MgNaKSiS4 in I222, No. 23 by r²SCAN (remark: doubtful: the cell and its end members may not have kept one structure) => ΔE_mix vs. I-42m Na2MgSiS4 and I-42m K2MgSiS4 8.279 meV/atom